Simulation summary

Calculations on Zr2As [#129] with DFT-HSE06 yield an average volume per atom of 19.6 Å3/atom.